Computed values

Calculations on the reaction N-H* + MoF6 → N-MoF5* + HF on AlN(0001), with NH2 on three in four of the top Al atoms and NH3 on the rest (1.00 nm² cell, gas at 10 Pa) with transition-state theory on HSE06-D3(BJ)//r2SCAN+rVV10 (remark: r2SCAN+rVV10 missed its lab check on sticking probabilities; a lower path may exist; a proton moves first, over the path's highest saddle; includes a surface proton's move; other bonds change too; the polar slab has an unscreened field) yield a log10 of the site-normalized net reaction rate in s⁻¹ at 150 °C, with competing channels neglected of -3.1, a log10 of the site-normalized net reaction rate in s⁻¹ at 250 °C, with competing channels neglected of -2.7, a log10 of the site-normalized net reaction rate in s⁻¹ at 350 °C, with competing channels neglected of -2.4 and a log10 of the site-normalized net reaction rate in s⁻¹ at 450 °C, with competing channels neglected of -2.1.
Calculations on the reaction [C4H10O3P]* + Ru(PhEt)(Et-chd) → [C4H10O3P]Ru(PhEt)* + Et-chd (Ru(PhEt)(Et-chd) = (1-ethyl-1,4-cyclohexadiene)(ethylbenzene)ruthenium) at a full inhibitor layer of butylphosphonic acid (bound by BuPO3H2 + OH* → PC4H10O3* + H2O; 3.4 per nm²), less one molecule per cell, on amorphous SiO2 with 4.1 OH per nm² (1.45 nm² cell, gas at 10 Pa) with transition-state theory on HSE06-D3(BJ)//r2SCAN+rVV10 (remark: not checked against measurements; a spectator ligand has slipped on or left its metal; from a constrained structure, not a true saddle; one patch of a glass that a learned potential made; the constraint may raise the top; the products lie above the transition state; the separated products may be too high; the slab has a lower form; with estimated vibrations) yield a log10 of the site-normalized net reaction rate in s⁻¹ at 150 °C, with competing channels neglected of -22.0, a log10 of the site-normalized net reaction rate in s⁻¹ at 250 °C, with competing channels neglected of -18.2 and a log10 of the site-normalized net reaction rate in s⁻¹ at 350 °C, with competing channels neglected of -15.6.
Calculations on the reaction [C6H6N]* + HfCp2Cl2 → Cl* + [C6H6N]Hf(C5H5)2Cl (HfCp2Cl2 = dichlorobis(cyclopentadienyl)hafnium) at a full inhibitor layer of aniline (bound by aniline → C6H6N* + ½ H2; 5.4 per nm²) on clean Cu(111) surface (1.48 nm² slab cell, gas phase at 10 Pa) with transition-state theory on rev-vdW-DF2//r2SCAN+rVV10 (remark: not checked against measurements; a higher saddle may lie on the way; a surface atom is drawn up, over an unknown barrier; an inhibitor lifts off the surface, over an unknown barrier; an unconfirmed saddle; with estimated vibrations) yield a log10 of the site-normalized net reaction rate in s⁻¹ at 150 °C, with competing channels neglected of -18.2, a log10 of the site-normalized net reaction rate in s⁻¹ at 250 °C, with competing channels neglected of -15.0 and a log10 of the site-normalized net reaction rate in s⁻¹ at 350 °C, with competing channels neglected of -12.8.
Calculations on the reaction AlMe3 → AlMe2* + Me* (AlMe3 = trimethylaluminium) at a full inhibitor layer of acetic acid (bound by AcOH + OH* → C2H3O2* + H2O; 5.4 per nm²), less one molecule per cell, on amorphous Al₂O₃ with 7.2 OH per 100 Å² of surface (1.11 nm² slab cell, gas phase at 10 Pa) with transition-state theory on r2SCAN+rVV10 (remark: not checked against measurements; from a constrained structure, not a true saddle; one patch of a glass that a learned potential made; other bonds change too; the product can fall back, so it assumes a further step that takes 1 s; the reference layer relaxed to a lower form; the slab has a lower form; with estimated vibrations) yield a log10 of the site-normalized net reaction rate in s⁻¹ at 150 °C, with competing channels neglected of -22.3, a log10 of the site-normalized net reaction rate in s⁻¹ at 250 °C, with competing channels neglected of -19.0 and a log10 of the site-normalized net reaction rate in s⁻¹ at 350 °C, with competing channels neglected of -18.4.
With transition-state theory on r2SCAN+rVV10, we obtain for the reaction MoO2Cl2 → MoOCl2* + O* on clean NiAl(110) surface (0.92 nm² slab cell, gas phase at 10 Pa) (remark: this method missed its lab check on sticking probabilities; a structure isn't fully relaxed; other bonds change too; the product can fall back, so it assumes a further step that takes 1 s; with estimated vibrations) a log10 of the site-normalized net reaction rate in s⁻¹ at 150 °C, with competing channels neglected of -5.4, a log10 of the site-normalized net reaction rate in s⁻¹ at 250 °C, with competing channels neglected of -4.3, a log10 of the site-normalized net reaction rate in s⁻¹ at 350 °C, with competing channels neglected of -3.5 and a log10 of the site-normalized net reaction rate in s⁻¹ at 450 °C, with competing channels neglected of -2.9.
With transition-state theory on optB88-vdW//r2SCAN+rVV10, we obtain for the reaction [C4H12NSi]H* + MoO2Cl2 → [C4H12NSi]MoO2Cl* + HCl at a full inhibitor layer of bis(dimethylamino)dimethylsilane (bound by SiMe2(NMe2)2 + 2 H* → SiC4H13N* + C2H7N; 2.0 per nm²) on amorphous WO3 with 4.1 OH per nm² (a model of tungsten's native oxide) (1.46 nm² cell, gas at 10 Pa) (remark: not checked against measurements; a product has no bond to the surface, and might desorb; from a constrained structure, not a true saddle; one patch of a glass that a learned potential made; other bonds change too; the reference layer relaxed to a lower form; with estimated vibrations) a log10 of the site-normalized net reaction rate in s⁻¹ at 250 °C, with competing channels neglected of -0.5, a log10 of the site-normalized net reaction rate in s⁻¹ at 400 °C, with competing channels neglected of -0.6 and a log10 of the site-normalized net reaction rate in s⁻¹ at 550 °C, with competing channels neglected of -0.5.
Calculations on the reaction O-H* + MoOF4 → O-MoOF3* + HF on hydroxylated ZrO₂(1̄11) in the monoclinic phase, with 4.5 bridging OH/nm² (1.33 nm² slab cell, gas phase at 10 Pa) with transition-state theory on optB88-vdW//r2SCAN+rVV10 (remark: r2SCAN+rVV10 missed its lab check on sticking probabilities; a lower path may exist; includes a rearrangement of the surface; other bonds change too) yield a log10 of the site-normalized net reaction rate in s⁻¹ at 150 °C, with competing channels neglected of 4.0, a log10 of the site-normalized net reaction rate in s⁻¹ at 250 °C, with competing channels neglected of 4.2, a log10 of the site-normalized net reaction rate in s⁻¹ at 350 °C, with competing channels neglected of 4.2 and a log10 of the site-normalized net reaction rate in s⁻¹ at 450 °C, with competing channels neglected of 4.2.
With transition-state theory on ωB97M-V//r2SCAN+rVV10, we obtain for the reaction [C2H5O]* + Ru(EtCp)2 → EtCp* + [C2H5O]Ru(EtCp) (Ru(EtCp)2 = bis(ethylcyclopentadienyl)ruthenium) at a full inhibitor layer of ethanol (bound by EtOH + OH* → C2H5O* + H2O; 5.9 per nm²) on amorphous HfO2 with 6.7 OH per nm² (1.19 nm² cell, gas at 10 Pa) (remark: not checked against measurements; an inhibitor lifts off the surface, over an unknown barrier; from a constrained structure, not a true saddle; one patch of a glass that a learned potential made; the final products' energy is unknown; with estimated vibrations) a log10 of the site-normalized net reaction rate in s⁻¹ at 150 °C, with competing channels neglected of -54.1, a log10 of the site-normalized net reaction rate in s⁻¹ at 250 °C, with competing channels neglected of -44.1 and a log10 of the site-normalized net reaction rate in s⁻¹ at 350 °C, with competing channels neglected of -37.3.
With transition-state theory on r2SCAN+rVV10, we obtain for the reaction Ru(tmm)(CO)3 → Ru(tmm)(CO)2* + CO* (Ru(tmm)(CO)3 = tricarbonyl(trimethylenemethane)ruthenium) at a full inhibitor layer of pyridine (bound by pyridine → C5H4N* + ½ H2; 4.7 per nm²) on clean W(110) surface (1.48 nm² slab cell, gas phase at 10 Pa) (remark: not checked against measurements; a higher saddle may lie on the way; an unconfirmed saddle; the inhibitors move aside, over an unknown barrier; with estimated vibrations) a log10 of the site-normalized net reaction rate in s⁻¹ at 150 °C, with competing channels neglected of -27.8, a log10 of the site-normalized net reaction rate in s⁻¹ at 250 °C, with competing channels neglected of -23.1 and a log10 of the site-normalized net reaction rate in s⁻¹ at 350 °C, with competing channels neglected of -19.9.
With transition-state theory on optB88-vdW//r2SCAN+rVV10, we obtain for the reaction HexSH → C6H13S* + H* (by C-H scission; HexSH = hexanethiol) on clean Ru(0001) surface (1.01 nm² slab cell, gas phase at 10 Pa) (remark: r2SCAN+rVV10 missed its lab check on sticking probabilities; a lower path may exist; assumes that the H is carried off; with estimated vibrations) a log10 of the site-normalized net reaction rate in s⁻¹ at 150 °C, with competing channels neglected of 3.8, a log10 of the site-normalized net reaction rate in s⁻¹ at 250 °C, with competing channels neglected of 4.3, a log10 of the site-normalized net reaction rate in s⁻¹ at 350 °C, with competing channels neglected of 4.3 and a log10 of the site-normalized net reaction rate in s⁻¹ at 450 °C, with competing channels neglected of 4.3.
Calculations on the reaction Zr(NMe2)4 → C8H23N4Zr* + H* (by C-H scission; Zr(NMe2)4 = tetrakis(dimethylamido)zirconium) on clean Co(0001) surface (0.84 nm² slab cell, gas phase at 10 Pa) with transition-state theory on optB88-vdW//r2SCAN+rVV10 (remark: r2SCAN+rVV10 missed its lab check on sticking probabilities; assumes that the H is carried off; crowded by its periodic images; with estimated vibrations) yield a log10 of the site-normalized net reaction rate in s⁻¹ at 150 °C, with competing channels neglected of 4.2, a log10 of the site-normalized net reaction rate in s⁻¹ at 250 °C, with competing channels neglected of 4.1, a log10 of the site-normalized net reaction rate in s⁻¹ at 350 °C, with competing channels neglected of 4.1 and a log10 of the site-normalized net reaction rate in s⁻¹ at 450 °C, with competing channels neglected of 4.1.
With transition-state theory on HSE06-D3(BJ)//r2SCAN+rVV10, we obtain for the reaction C4H12NOSi* + H2O → C4H13NOSi + OH* at a full inhibitor layer of bis(dimethylamino)dimethylsilane (bound by SiMe2(NMe2)2 + H* → SiC4H12N* + C2H7N; 3.1 per nm²) on amorphous Ta₂O₅ with 4.7 OH per 100 Å² of surface (1.27 nm² slab cell, gas phase at 10 Pa) (remark: r2SCAN+rVV10 missed its lab check on layers' densities and losses; a lower path may exist; one patch of a glass that a learned potential made; the loss may only thin the layer; the products lie above the transition state; the slab has a lower form) a log10 of the site-normalized net reaction rate in s⁻¹ at 150 °C, with competing channels neglected of -7.8, a log10 of the site-normalized net reaction rate in s⁻¹ at 250 °C, with competing channels neglected of -4.8, a log10 of the site-normalized net reaction rate in s⁻¹ at 350 °C, with competing channels neglected of -2.9 and a log10 of the site-normalized net reaction rate in s⁻¹ at 450 °C, with competing channels neglected of -1.7.
With transition-state theory on optB88-vdW//r2SCAN+rVV10, we obtain for the reaction N-H* + SiCl4 → N-SiCl3* + HCl on amorphous Si₂N₂O substrate exposing 1.7 NH₂, 3.4 OH and 3.4 NH sites per square nanometer (1.18 nm² slab cell, gas phase at 10 Pa) (remark: r2SCAN+rVV10 missed its lab check on sticking probabilities; its edge-sharing tetrahedra may be unusually reactive; one patch of a glass that a learned potential made; the adsorbed by-product has given its proton to another atom; the slab has a lower form) a log10 of the site-normalized net reaction rate in s⁻¹ at 150 °C, with competing channels neglected of -1.5, a log10 of the site-normalized net reaction rate in s⁻¹ at 250 °C, with competing channels neglected of -1.3, a log10 of the site-normalized net reaction rate in s⁻¹ at 350 °C, with competing channels neglected of -1.2 and a log10 of the site-normalized net reaction rate in s⁻¹ at 450 °C, with competing channels neglected of -1.2.
With transition-state theory on ωB97M-V//r2SCAN+rVV10, we obtain for the reaction Cl* + SiH2Cl2 → H* + SiHCl3 on Si₀.₅Ge₀.₅(100)-(2×1) slab with one Cl adsorbed on each atom of the surface dimers (1.22 nm² slab cell, gas phase at 10 Pa) (remark: r2SCAN+rVV10 missed its lab check on sticking probabilities; one random arrangement of the alloy) a log10 of the site-normalized net reaction rate in s⁻¹ at 150 °C, with competing channels neglected of -14.0, a log10 of the site-normalized net reaction rate in s⁻¹ at 250 °C, with competing channels neglected of -11.3, a log10 of the site-normalized net reaction rate in s⁻¹ at 350 °C, with competing channels neglected of -9.5 and a log10 of the site-normalized net reaction rate in s⁻¹ at 450 °C, with competing channels neglected of -8.1.
With transition-state theory on rev-vdW-DF2//r2SCAN+rVV10, we obtain for the reaction Mo(NMe2)4 → C8H23MoN4* + H* (by C-H scission, on the surface's metal atoms; Mo(NMe2)4 = tetrakis(dimethylamido)molybdenum) at a full inhibitor layer of bis(dimethylamino)dimethylsilane (bound by SiMe2(NMe2)2 → SiC4H12N* + C2H6N*; 1.1 per nm²) on bare TiN(100) (1.78 nm² cell, gas at 10 Pa) (remark: not checked against measurements; assumes that the H is carried off; its electronic state is in doubt; other bonds change too; with estimated vibrations) a log10 of the site-normalized net reaction rate in s⁻¹ at 150 °C, with competing channels neglected of -20.6, a log10 of the site-normalized net reaction rate in s⁻¹ at 250 °C, with competing channels neglected of -18.0 and a log10 of the site-normalized net reaction rate in s⁻¹ at 350 °C, with competing channels neglected of -16.1.
Calculations on the reaction N-H* + HfI4 → N-HfI3* + HI on β-Si₃N₄(0001) surface terminated with 6.0 OH nm⁻² and 6.0 NH nm⁻² (1.50 nm² slab cell, gas phase at 10 Pa) with transition-state theory on optB88-vdW//r2SCAN+rVV10 (remark: r2SCAN+rVV10 missed its lab check on sticking probabilities; includes a surface proton's move; other bonds change too; the saddle may be that of another motion; the slab has a lower form; with estimated vibrations) yield a log10 of the site-normalized net reaction rate in s⁻¹ at 150 °C, with competing channels neglected of -11.6, a log10 of the site-normalized net reaction rate in s⁻¹ at 250 °C, with competing channels neglected of -7.3, a log10 of the site-normalized net reaction rate in s⁻¹ at 350 °C, with competing channels neglected of -6.2 and a log10 of the site-normalized net reaction rate in s⁻¹ at 450 °C, with competing channels neglected of -5.5.
With transition-state theory on optB88-vdW//r2SCAN+rVV10, we obtain for the reaction [C4H9S]* + MoCl5 → Cl* + [C4H9S]MoCl4* at a full inhibitor layer of butanethiol (bound by BuSH → C4H9S* + ½ H2; 5.9 per nm²), less one molecule per cell, on clean Mo(110) surface (1.54 nm² slab cell, gas phase at 10 Pa) (remark: not checked against measurements; from a constrained structure, not a true saddle; other bonds change too; the adsorbed precursor is ionized, so this holds only at about one per cell; the separated products may be too high; the top may be a constrained point on the way into the layer; with estimated vibrations) a log10 of the site-normalized net reaction rate in s⁻¹ at 250 °C, with competing channels neglected of 4.1, a log10 of the site-normalized net reaction rate in s⁻¹ at 400 °C, with competing channels neglected of 4.1 and a log10 of the site-normalized net reaction rate in s⁻¹ at 550 °C, with competing channels neglected of 4.0.
Calculations on the reaction Ru(EtCp)(NC4H4) → C11H12NRu* + H* (by C-H scission; Ru(EtCp)(NC4H4) = (ethylcyclopentadienyl)(pyrrolyl)ruthenium) on amorphous MoO3 with 4.1 OH per nm² (a model of molybdenum's native oxide) (1.46 nm² cell, gas at 10 Pa) with transition-state theory on optB88-vdW//r2SCAN+rVV10 (remark: r2SCAN+rVV10 missed its lab check on sticking probabilities; an upper limit; from a constrained structure, not a true saddle; its electronic state is in doubt; one patch of a glass that a learned potential made; with estimated vibrations) yield a log10 of the site-normalized net reaction rate in s⁻¹ at 150 °C, with competing channels neglected of -18.3, a log10 of the site-normalized net reaction rate in s⁻¹ at 250 °C, with competing channels neglected of -12.8, a log10 of the site-normalized net reaction rate in s⁻¹ at 350 °C, with competing channels neglected of -10.8 and a log10 of the site-normalized net reaction rate in s⁻¹ at 450 °C, with competing channels neglected of -9.6.
Calculations on the reaction hexyne → C6H9* + H* (by C-H scission; hexyne = 3-hexyne) on bare (001) face of TiSi₂ in the C54 structure (Strukturbericht notation) (1.57 nm² slab cell, gas phase at 10 Pa) with transition-state theory on r2SCAN+rVV10 (remark: this method missed its lab check on sticking probabilities; assumes that the H is carried off; the adsorbed molecule has a nearly broken bond; the slab has a lower form) yield a log10 of the site-normalized net reaction rate in s⁻¹ at 150 °C, with competing channels neglected of 4.4, a log10 of the site-normalized net reaction rate in s⁻¹ at 250 °C, with competing channels neglected of 4.4, a log10 of the site-normalized net reaction rate in s⁻¹ at 350 °C, with competing channels neglected of 4.4 and a log10 of the site-normalized net reaction rate in s⁻¹ at 450 °C, with competing channels neglected of 4.3.
Calculations on the reaction O-[C5H13O2Si]* + HfCl4 → O-HfCl3* + [C5H13O2Si]Cl* at a full inhibitor layer of trimethoxy(propyl)silane (bound by Si(nPr)(OMe)3 + H* → SiC5H13O2* + CH4O; 2.0 per nm²) on amorphous TiO₂ with 4.1 OH per 100 Å² of surface (1.46 nm² slab cell, gas phase at 10 Pa) with transition-state theory on r2SCAN+rVV10 (remark: not checked against measurements; from a constrained structure, not a true saddle; one patch of a glass that a learned potential made; the product can fall back, so it assumes a further step that takes 1 s; the top may be a constrained point on the way into the layer; with estimated vibrations) yield a log10 of the site-normalized net reaction rate in s⁻¹ at 150 °C, with competing channels neglected of -11.1, a log10 of the site-normalized net reaction rate in s⁻¹ at 250 °C, with competing channels neglected of -9.7 and a log10 of the site-normalized net reaction rate in s⁻¹ at 350 °C, with competing channels neglected of -10.4.
Calculations on the reaction BuPO3H2 → O2P(OH)Bu* + H* (by O-H scission, opening one of the surface's Si-Si bonds; BuPO3H2 = butylphosphonic acid) on Si(100)-2×1:H, with a single H on every dimer atom (1.18 nm² slab cell, gas phase at 10 Pa) with transition-state theory on ωB97M-V//r2SCAN+rVV10 (remark: r2SCAN+rVV10 missed its lab check on sticking probabilities; a lower path may exist; the product can fall back, so it assumes a further step that takes 1 s; with estimated vibrations) yield a log10 of the site-normalized net reaction rate in s⁻¹ at 150 °C, with competing channels neglected of -7.4, a log10 of the site-normalized net reaction rate in s⁻¹ at 250 °C, with competing channels neglected of -6.5, a log10 of the site-normalized net reaction rate in s⁻¹ at 350 °C, with competing channels neglected of -5.9 and a log10 of the site-normalized net reaction rate in s⁻¹ at 450 °C, with competing channels neglected of -6.6.